According to GGA-PBEsol, H at the Σ13 (510)[001] symmetric tilt grain boundary in bcc Mo (0.76 nm² per solute atom) (remark: the same calculation in r2SCAN missed its lab check) has a solute trapping energy at the most stable trap site relative to an interstitial site in bulk Mo, negative if trapped of -1.05 eV.